Simulation summary

r²SCAN+D3(BJ) run on Hf2TaS4Se2 (P-3m1), P substituting for S (site 2 of 2), 1 in 16 (remark: doubtful) finished: substitution energy = 2.61 eV